siloxane-bridged α-quartz SiO2(0001), bare, C atom (bonded to 3 H and C; one of 2 alike) of intact adsorbed AlMe2(OiPr), surface concentration Γ = 0.70 nm⁻²; r²SCAN+rVV10; d(C–H) 1.09 Å; d(C–C) 1.52 Å; height along the surface normal, measured from the adsorbate-free slab's topmost heavy atom 3.2 Å